DFT results

Calculations on Pb$_{3}$HgSe$_{3}$Te (No. 160) with r²SCAN yield a heat of formation of -0.43 eV atom⁻¹.
Calculations on CoTiSi (No. 189) with HSE06 (remark: doubtful: it includes the strain energy of another functional's geometry) yield a heat of formation of -0.64 eV atom⁻¹.
With r²SCAN, we obtain for Ga$_{2}$Au$_{2}$HfLa (No. 187) a heat of formation of -0.73 eV atom⁻¹.
With r²SCAN, we obtain for Cs2RuO2Cl4 (I4/mmm) a heat of formation of -1.46 eV atom⁻¹.
With r²SCAN+rVV10, we obtain for Sn$_{2}$ZnMgO$_{6}$ (No. 146) a heat of formation of -2.09 eV atom⁻¹.
Calculations on Mo$_{10}$ScLa (No. 139) with r²SCAN+D3(BJ)-ATM yield a heat of formation of 0.19 eV atom⁻¹.
Calculations on ZnCd$_{3}$Se$_{4}$ (No. 160) with GGA-PBEsol yield a heat of formation of -0.58 eV atom⁻¹.
With LDA, we obtain for Mg$_{2}$CaNAs (No. 123) a heat of formation of -1.04 eV atom⁻¹.